[PET-OMAD-S (machine-learned potential)] CdMg5 (space group P-62m): bulk modulus = 39 GPa
[PBE] GaScN2 (space group R-3m): computed band gap = 1.46 eV
[PBEsol] GaAl2N3 (space group I4/mmm): shear modulus (Hill average) = 195.6 GPa, Young's modulus (Hill average) = 466.6 GPa, elastic constant C11 = 569.4 GPa, elastic constant C12 = 21.02 GPa, elastic constant C13 = 172.5 GPa
[RPBE] B3 zinc monoxide, at 5 GPa: computed smallest direct gap = 0.711 eV [observed: ZnO (zinc blende, F-43m) at ambient pressure: band gap = 3.27 eV]
[PBEsol] Ga4Sb3P (space group P-43m): Vickers hardness (empirical estimate) = 5.153 GPa, longitudinal speed of sound in a polycrystal = 4.390 km/s, transverse speed of sound in a polycrystal = 2.527 km/s, elastic Debye temperature = 281.2 K
[PBE] AlBaGeH (space group P3m1): computed smallest direct gap = 1.163 eV
[HSE03] rock-salt strontium monoselenide: computed band gap = 2.81 eV [observed: band gap = 3.81 eV (NaCl type, single crystal, 2 K, indirect, X conduction band to Γ valence band)]
[PBE+D3(BJ)] MgCuO2 (space group R3m): density of states within about 0.2 eV of the Fermi level = 0.723 states/eV per atom, mean Fermi velocity = 1.935 10⁵ m/s
[PBEsol] CdLuGe (space group P63mc): density = 9.758 g/cm³, mean distance to the nearest neighbour = 2.832 Å, lattice constant a = 4.652 Å, lattice constant c = 6.537 Å, mean distance from the Cd site to its 7 nearest neighbours = 2.942 Å
[GW (G0W0@PBEsol)] Zn2SeTe (space group P-4m2): computed smallest direct gap = 1.754 eV [observed: ZnSe0.5Te0.5 (alloy, F-43m): band gap = 2.3 eV]
[vdW-DF2] Ga3Ni2 (space group P-3m1): energy of formation = -0.19 eV per atom
[PBE] Zr2HfN3 (space group P-3m1): volume = 12.0 Å³ per atom
[HSE06@PBE] GaBP2 (space group P-4m2), +2% biaxial strain in the (001) plane: computed smallest direct gap = 1.410 eV
[LDA] Hf4Si3GeS4 (space group I-42m): energy of formation = -1.32 eV per atom
[RPBE] InAlP2 (space group P-4m2) (remark: doubtful: it includes the strain energy of another functional's geometry): energy of mixing from InP and AlP in the F-43m structure = 17.56 meV/atom
[LDA] half-Heusler AlLiSi, -1% biaxial strain in the (110) plane: lowest optical phonon at the zone centre (negative if imaginary) = 368.5 cm⁻¹
[HSEsol] Sr4S3O (space group Pm-3m): computed band gap = 3.19 eV
[r2SCAN] β-elemental tin (space group I41/amd), at 4 GPa: resistivity times mean free path, ρλ (in the basal plane) = 8.041 10⁻¹⁶ Ω m², resistivity times mean free path, ρλ (along c) = 9.092 10⁻¹⁶ Ω m²
[LDA] clausthalite (lead monoselenide), -1.6% biaxial strain in the (001) plane: lowest optical phonon at the zone centre (negative if imaginary) = 38.12 cm⁻¹
[PBEsol] BeHgS2 (space group R3m): elastic constant C13 = 52.96 GPa, elastic constant C33 = 169.9 GPa, elastic constant C44 = 29.91 GPa, Poisson's ratio (Hill average) = 0.320, longitudinal speed of sound in a polycrystal = 4.290 km/s, transverse speed of sound in a polycrystal = 2.208 km/s
[PBEsol] Mg4K4SbP3 (space group I4mm): density = 2.459 g/cm³, mean distance to the nearest neighbour = 2.909 Å, lattice constant a = 6.389 Å, lattice constant c = 15.49 Å, mean distance from Sb to its 4 nearest neighbours = 2.869 Å, mean distance from P to its 4 nearest neighbours = 2.640 Å
[r2SCAN] HgGaO2 (space group P63/mmc) (remark: doubtful: it includes the strain energy of another functional's geometry): energy of formation = -1.29 eV per atom
[r2SCAN] Ta2NbCN2 (space group P-6m2): energy of formation = -1.02 eV per atom
[PET-OMAD-S (machine-learned potential)] rhombohedral potassium metaniobate (space group R3m): shear modulus (Hill average) = 42.69 GPa, Young's modulus (Hill average) = 114.8 GPa, highest zone-centre vibration of the computed cell = 874.0 cm⁻¹, Poisson's ratio (Hill average) = 0.345, longitudinal speed of sound in a polycrystal = 6.225 km/s, transverse speed of sound in a polycrystal = 3.031 km/s